Simulation summary

Within ωB97M-V//ωB97X-D3(BJ), gaseous MoCpF2⁺ (cation of: (cyclopentadienyl)difluoromolybdenum) (remark: a ground state's spin is unsure) is found to have a spin multiplicity of the ground state of 3.

Within ωB97M-V//ωB97X-D3(BJ), gaseous TaCl(NMe2)⁻ (anion of: chloro(dimethylamido)tantalum) (remark: a ground state's spin is unsure) is found to have a spin multiplicity of the ground state of 3.

Within ωB97M-V//ωB97X-D3(BJ), gaseous MoH2F⁻ (anion of: fluorodihydridomolybdenum) is found to have a spin multiplicity of the ground state of 5.

gaseous CoF⁺ (cation of: cobalt monofluoride) was studied in ωB97M-V//ωB97X-D3(BJ), where its spin multiplicity of the ground state equals 4.

gaseous nPr⁻ (anion of: propyl radical) was studied in ωB97M-V//ωB97X-D3(BJ) (remark: the ion is at best metastable), where its spin multiplicity of the ground state equals 1.

gaseous Ru(C2H4)⁻ (anion of: (ethylene)ruthenium) was studied in ωB97M-V//ωB97X-D3(BJ) (remark: spin-contaminated), where its spin multiplicity of the ground state equals 2.

gaseous GaF2 was studied in ωB97M-V//ωB97X-D3(BJ), where its ground-state spin multiplicity equals 2.

Within ωB97M-V//ωB97X-D3(BJ), gaseous MoMeCl3⁺ (cation of: trichloro(methyl)molybdenum) is found to have a spin multiplicity of the ground state of 2.

gaseous GeF3⁻ (anion of: trifluorogermyl radical) was studied in ωB97M-V//ωB97X-D3(BJ), where its spin multiplicity of the ground state equals 1.

Within ωB97M-V//ωB97X-D3(BJ), gaseous Hf(NH2)3⁺ (cation of: triamidohafnium) is found to have a spin multiplicity of the ground state of 1.

Within ωB97M-V//ωB97X-D3(BJ), gaseous Mo(C6H6)(CO)2⁺ (cation of: (benzene)dicarbonylmolybdenum) is found to have a spin multiplicity of the ground state of 2.

gaseous AuO⁻ (anion of: gold monoxide) was studied in ωB97M-V//ωB97X-D3(BJ), where its spin multiplicity of the ground state equals 1.

Within ωB97M-V//ωB97X-D3(BJ), gaseous SI⁺ (cation of: sulfur monoiodide) is found to have a spin multiplicity of the ground state of 3.

Within ωB97M-V//ωB97X-D3(BJ), gaseous Mo(CO)3(PMe3)⁻ (anion of: tricarbonyl(trimethylphosphine)molybdenum) is found to have a spin multiplicity of the ground state of 2.

gaseous VH3⁻ (anion of: vanadium trihydride) was studied in ωB97M-V//ωB97X-D3(BJ), where its spin multiplicity of the ground state equals 4.

gaseous CdF was studied in ωB97M-V//PBE0-D3(BJ), where its ground-state spin multiplicity equals 2.